formula & space group & system & functional & result \\
\hline
IrCoNi2Al4(100) & No. 107 & 6.0 Å film & r2SCAN & average nearest-neighbor distance 2.456 angstrom; film thickness measured between the outermost atomic centers 4.271 angstrom; shortest interatomic distance d_min 2.388 angstrom \\
TaRu3(0001) & No. 194 & 8.7 Å film & r2SCAN & average nearest-neighbor distance 2.569 angstrom; film thickness measured between the outermost atomic centers 6.462 angstrom; shortest interatomic distance d_min 2.552 angstrom \\
Ca2HgI4 & No. 166 & 2D form, 1 layer & r2SCAN+rVV10 & average nearest-neighbor distance 3.241 angstrom; vertical height h between the lowest and highest atoms 13.14 angstrom; unit-cell parameter a 4.438 angstrom \\
MnPdP(100) & No. 129 & 7.3 Å film & r2SCAN & average nearest-neighbor distance 2.355 angstrom; film thickness measured between the outermost atomic centers 6.091 angstrom; shortest interatomic distance d_min 2.341 angstrom \\
ordered Mg0.2Cd0.8Te(11-20) & No. 160 & 9.2 Å film & HSE06 & average nearest-neighbor distance 2.777 angstrom; film thickness measured between the outermost atomic centers 7.430 angstrom; shortest interatomic distance d_min 2.739 angstrom \\
ordered InP0.75As0.25(11-20) & No. 156 & 8.4 Å film & HSE06 & average nearest-neighbor distance 2.530 angstrom; film thickness measured between the outermost atomic centers 7.026 angstrom; shortest interatomic distance d_min 2.489 angstrom \\
La2PdGa10 & - & (101)-oriented film, about 13 Å thick (on the ordered crystal's own axes), with Al for the outermost Ga & PBEsol & average nearest-neighbor distance 2.628 angstrom; vertical height h between the lowest and highest atoms 12.45 angstrom; substituent–host NN distance in the slab 2.443 angstrom \\
Ag2HgBr4 (silver tetrabromomercurate) & No. 121 & (101) face, 5.4 Å film & r2SCAN & average nearest-neighbor distance 2.544 angstrom; film thickness measured between the outermost atomic centers 4.232 angstrom; shortest interatomic distance d_min 2.501 angstrom \\
CaZn2Al2(100) & No. 139 & 4.1 Å film & r2SCAN & average nearest-neighbor distance 2.598 angstrom; film thickness measured between the outermost atomic centers 2.242 angstrom; shortest interatomic distance d_min 2.437 angstrom \\
Co2ZnSi & P4/mmm & (110) surface, 3.8 Å film & r2SCAN & average nearest-neighbor distance 2.369 angstrom; film thickness measured between the outermost atomic centers 2.019 angstrom; shortest interatomic distance d_min 2.316 angstrom \\
NbW3Mo2(110) & No. 123 & 8.9 Å film & r2SCAN & average nearest-neighbor distance 2.676 angstrom; film thickness measured between the outermost atomic centers 6.769 angstrom; shortest interatomic distance d_min 2.642 angstrom \\
Sc5RhGa4 & P4/mmm & (110) surface, 4.7 Å film & r2SCAN & average nearest-neighbor distance 2.789 angstrom; film thickness measured between the outermost atomic centers 2.746 angstrom; shortest interatomic distance d_min 2.593 angstrom \\
Sr2Pb(010) & No. 62 & 10.9 Å film & PBEsol & average nearest-neighbor distance 3.326 angstrom; film thickness measured between the outermost atomic centers 8.973 angstrom; shortest interatomic distance d_min 3.268 angstrom \\
SrCuPtGe2 & I-4m2 & (100) surface, 6.4 Å film & r2SCAN & average nearest-neighbor distance 2.586 angstrom; film thickness measured between the outermost atomic centers 4.736 angstrom; shortest interatomic distance d_min 2.382 angstrom \\
Pd3Te2(0001) & No. 155 & 5.3 Å film & r2SCAN & average nearest-neighbor distance 2.674 angstrom; film thickness measured between the outermost atomic centers 2.899 angstrom; shortest interatomic distance d_min 2.673 angstrom \\
InGeGaTe3(11-20) & No. 156 & 6.3 Å film & PBEsol & average nearest-neighbor distance 2.758 angstrom; film thickness measured between the outermost atomic centers 5.118 angstrom; shortest interatomic distance d_min 2.534 angstrom \\